DFT results

PBEsol predicts that Cd3Cu2P10 (#160) (+0.5% [1-100] uniaxial strain) has a strain averaged over the two transverse directions of -0.133 %.
PET-MAD-S 1.6 (machine-learned potential) predicts that SnSi5 (#44) (at 2 gigapascals) has a mean atomic volume of 22 Å3/atom.
GW (G0W0 from PBE) predicts that ZnMgO2 (#156) (+1.2% isotropic strain within the (0001) plane) has a calculated energy gap of 3.3 eV. In experiments on Mg0.5Zn0.5O (alloy), the band gap is 4.5 eV (film).
r2SCAN predicts that MoWC2 (#25) (shear strain of +1.12% between the [100] and [010] directions) has a calculated energy gap of 0.0 eV. When unstrained MoWC2 (hexagonal, P-6m2) is measured, the band gap is 0 eV (a metal, no gap).
LDA gives MgZnSe2 (P3m1) (P3m1 order with 50% unlike pairs) a mean atomic volume of 24 Å3/atom.
GW (G0W0 from PBEsol) gives zinc telluride a calculated Eg^dir of 2.223 eV. In the lab, it shows a band gap of 2.25 eV (zinc blende).
LDA predicts that Sn2S3Se (Pm) (+3% biaxial strain in the (100) plane) has a hole conductivity effective mass (directional harmonic mean) of 0.456 m₀, an elastic strain energy of 16.32 meV/atom and a ⟨σ∥⟩ (tension positive) of 3.675 GPa.
PET-OMat-S (machine-learned potential) gives In2AlP3 (Cc) a mean atomic volume of 24 Å3/atom.